Computed values

Formula & Symmetry & System & Method & Remark & Substitutional energy [eV] \\
\hline
YSc$_3$In$_2$N$_6$ & P3m1, No. 156 & O replacing N (O$_{N}$) (site 1 of 6), on 1 of 24 sublattice sites & DFT-PBEsol & doubtful & -3.07 \\
SnGe$_5$SeTe$_5$ & Pm, No. 6 & Cu replacing Sn (Cu$_{Sn}$), on 1 of 4 sublattice sites & r2SCAN+rVV10 & doubtful: it includes the strain energy of another functional's geometry & 0.56 \\
FePd$_6$In & P4/mmm, No. 123 & Ni replacing Fe (Ni$_{Fe}$), on 1 of 4 sublattice sites & DFT-PBEsol & - & 0.59 \\
Zr$_5$Sn$_3$P & P6$_3$/mcm, No. 193 & Cd replacing Sn (Cd$_{Sn}$), on 1 of 12 sublattice sites & DFT-r2SCAN & - & 1.54 \\
SrH4O2Cl2 & C2/c & Br substituting for Cl, 1 in 8 & DFT (LDA) & doubtful: it includes the strain energy of another functional's geometry & 0.45 \\
Sc6Se2S3 & C2/m & Cl substituting for S (site 2 of 2), 1 in 9 & DFT-HSE06 & - & 2.10 \\
BeZn$_3$Te$_4$ & P$\bar{4}$m2, No. 115 & Br replacing Te (Br$_{Te}$) (next to 2 Be and 2 Zn), on 1 of 16 sublattice sites & DFT-r2SCAN & - & 1.40 \\
In$_5$Al$_2$P$_7$ & P1, No. 1 & Cd replacing In (Cd$_{In}$) (site 3 of 5), on 1 of 10 sublattice sites & rSCAN & doubtful: it includes the strain energy of another functional's geometry & 1.24 \\
MgIn$_2$ & I4/mmm, No. 139 & Cd replacing Mg (Cd$_{Mg}$), on 1 of 9 sublattice sites & DFT (LDA) & doubtful: it includes the strain energy of another functional's geometry & 0.21 \\
Ir5Ge7 & I4mm & Ru substituting for Ir (5-fold site), 1 in 15 & r2SCAN-L & doubtful: it includes the strain energy of another functional's geometry & 0.33 \\
NbO (niobium monoxide) & Pm$\bar{3}$m, No. 221 & H replacing O (H$_{O}$), on 1 of 12 sublattice sites & DFT-r2SCAN & - & 5.13 \\
CaSnN2 & I-42d & C substituting for N, 1 in 16 & MACE-MPA-0+D3(BJ) (machine-learned potential) & - & 2.38 \\
Ti3Al & P63/mmc & Mg substituting for Al, 1 in 6 & DFT-r2SCAN & - & 1.94 \\
fluorite-type PtSn$_2$ & - & Ti replacing Sn (Ti$_{Sn}$), on 1 of 16 sublattice sites & MACE-MPA-0 (machine-learned potential) & - & -0.75 \\
Sr$_2$Au$_4$ZnSi$_3$ & C222, No. 21 & Sn replacing Si (Sn$_{Si}$) (5-fold site), on 1 of 9 sublattice sites & DFT-r2SCAN & - & -0.19 \\
MnGaGe & P4/nmm, No. 129 & Ni replacing Ge (Ni$_{Ge}$), on 1 of 8 sublattice sites & DFT-HSE06 & doubtful: it includes the strain energy of another functional's geometry & -0.39 \\
ScHf$_2$Pt$_2$ & P4/mbm, No. 127 & Ti replacing Sc (Ti$_{Sc}$), on 1 of 6 sublattice sites & r2SCAN+SOC & - & 0.52 \\
TaCuAg2Te4 & No. 111 & substitutional Cd impurity at the Cu site (CdCu), 1 of 4 replaced & DFT-PBEsol & - & 1.06 \\
In$_3$Al$_3$P$_5$Sb & Pm, No. 6 & Ru replacing In (Ru$_{In}$) (next to 4 P), on 1 of 6 sublattice sites & PET-OMat-S (machine-learned potential) & - & 1.70 \\
V$_2$CrGaO$_6$ & R3, No. 146 & Mn replacing vanadium (Mn$_{V}$) (site 1 of 2), on 1 of 8 sublattice sites & DFT-PBEsol & - & 1.41 \\
L12 NbRu$_3$ & Pm$\bar{3}$m, No. 221 & Ag replacing Ru (Ag$_{Ru}$), on 1 of 24 sublattice sites & DFT-PBEsol & - & 0.70 \\
YInV$_2$O$_8$ & I$\bar{4}$m2, No. 119 & Ta replacing vanadium (Ta$_{V}$) (site 2 of 2), on 1 of 6 sublattice sites & r2SCAN+D3(BJ)-ATM & - & -0.59 \\
AuAgC$_4$N$_4$ & P2/c, No. 13 & Se replacing N (Se$_{N}$) (site 2 of 2), on 1 of 16 sublattice sites & AM05 & doubtful: it includes the strain energy of another functional's geometry & 2.04 \\
NiSi (nickel monosilicide) & Pmmn, No. 59 & Sn replacing Si (Sn$_{Si}$), on 1 of 16 sublattice sites & DFT-HSE06 & doubtful: it includes the strain energy of another functional's geometry & 1.75 \\
CsCl2 & I4/mmm & Sr substituting for Cs, 1 in 10 & DFT-HSE06 & doubtful: the cell's symmetry or starting geometry may have kept it from a lower structure & -2.47 \\
Hf$_3$TiS$_4$Se$_4$ & P$\bar{3}$m1, No. 164 & Cl replacing S (Cl$_{S}$) (site 2 of 2), on 1 of 12 sublattice sites & PET-MAD-S 1.6+D3(BJ) (machine-learned potential) & - & -0.28 \\
MgHg$_2$S$_3$ & Imm2, No. 44 & In replacing Hg (In$_{Hg}$), on 1 of 10 sublattice sites & rVV10 & doubtful: it includes the strain energy of another functional's geometry & -0.76 \\
Nb$_6$MoRu & I4/mmm, No. 139 & Ir replacing Ru (Ir$_{Ru}$), on 1 of 4 sublattice sites & SevenNet-0 (machine-learned potential) & - & -0.53 \\
In2Al3P2As3 & Cm & Hg substituting for Al (next to 1 As and 3 P), 1 in 15 & DFT-PBEsol & - & 1.82 \\
2H-gallium arsenide & - & S replacing As (S$_{As}$), on 1 of 24 sublattice sites & DFT-PBEsol & doubtful & 0.07 \\
Ca$_2$LaAl$_9$ & R$\bar{3}$m, No. 166 & Mg replacing Ca (Mg$_{Ca}$), on 1 of 8 sublattice sites & SevenNet-0 (machine-learned potential) & - & 0.99 \\
NaFeO$_2$ (sodium ferrite) & Pc, No. 7 & Cl replacing O (Cl$_{O}$) (site 2 of 2), on 1 of 16 sublattice sites & r2SCAN+rVV10 & doubtful: it includes the strain energy of another functional's geometry & 1.91 \\